Calculated properties

Compound; Space group; Method; Mean interatomic distance between silver and its 2 nearest neighbouring atoms [angstrom]
Ag1 Al1 Ba4 Zn2; Pmm2; r²SCAN; 2.644